Computed values

bare bixbyite Y2O3(111), surface Y atom (bonded to 5 O, and to Br of the adsorbate; 0.9 Å below the adsorbate-free surface's top heavy atom; one of 3 alike) beside reacted HBr (split into Br (on Y) and H (on O)), coverage 0.52 per nm² by r²SCAN ΔSCF on r²SCAN+rVV10 geometries (remark: its lab check passed, but had no case like this; other products may be lower; less sure for a transition metal in a compound) → core-level Y 3d5/2 binding-energy shift (relative to the substrate's own line) 0.29 eV, initial-state part of the Y 3d5/2 shift (relative to the substrate's own line) 0.22 eV, final-state (screening) part of the Y 3d5/2 shift (relative to the substrate's own line) 0.07 eV